Task: estimate the DFT (LDA) result for the (100) surface of VCo2NiSi5 (Imm2) (5.6 Å film) (remark: doubtful: it includes the strain energy of another functional's geometry).
Answer: E_surf 2.3 J/m2